Computed values

| crystal | symmetry | theory | mean atomic volume [Å3/atom] |
|---|---|---|---|
| orthorhombic ScCl$_{2}$F | Immm, #71 | r²SCAN | 23 |
| Ca2La2O(BO3)2F2 | P-62m | r²SCAN | 13 |
| monoclinic BaBiSb | P2$_{1}$/m, #11 | r2SCAN+rVV10 | 36 |
| triclinic Cs$_{4}$GeSi$_{2}$Te$_{6}$ | P1, #1 | r²SCAN | 44 |
| rhombohedral CsKCl$_{2}$F$_{4}$ | R$\bar{3}$m, #166 | HSE06 | 27 |
| tetragonal Bi$_{2}$ZnO$_{6}$ | P4$_{2}$/mnm, #136 | r²SCAN | 13 |
| hexagonal Cu$_{2}$Sn$_{3}$S$_{7}$ | P6$_{3}$, #173 | r²SCAN | 21 |
| tetragonal LaAc$_{2}$Bi$_{3}$Te$_{2}$ | I4/mmm, #139 | GGA-PBEsol | 35 |
| orthorhombic CuAuS | Cmme, #67 | r²SCAN | 22 |
| Ca2BeN2 | I4/mmm | HSE06 | 14 |
| La2InGe2 | P4/mbm | r²SCAN | 27 |
| rhombohedral Tl$_{4}$BSe$_{3}$Cl | R3m, #160 | r²SCAN | 30 |